r²SCAN run on Mo₂Hf (101̄0) (#194) finished: non-dissociative H₂O adsorption energy with the r2SCAN functional = -1.02 eV
r2SCAN+U run on Ni₅HfO₁₀B₂ (#62) finished: shear modulus μ = 81 GPa, Young's modulus E = 211 GPa
r2SCAN+rVV10 run on AgTlTe₂ (#129) finished: bulk elastic modulus = 35 GPa
optB86b-vdW run on AcH₃ (#225) finished: theoretical density = 7.90 g/cm^3, energy relative to the most stable decomposition products = -47 meV per atom